Y(OH)F2·H2O (Pnma); r²SCAN+rVV10; calculated E_g^dir: 6.83 eV
strontium hafnate (SrHfO3) (#148); PBE0; calculated bandgap energy: 6.94 eV [experimental value: SrHfO3 (cubic perovskite, Pm-3m): band gap 6.1 eV]
Hg2NiWO6 (#146); r²SCAN; cell volume per atom: 14.3 Å^3/atom
ordered K0.5Li0.5NO3 (#148); r²SCAN; average sound velocity v_m: 2.56 km/s; longitudinal sound velocity along the fastest direction: 5.67 km/s; slowest speed of sound in any crystal direction: 1.70 km/s; characteristic acoustic impedance of the polycrystalline material: 10.3 MRayl; amorphous limit of the lattice thermal conductivity at 300 K from the Cahill model: 0.88 W/m·K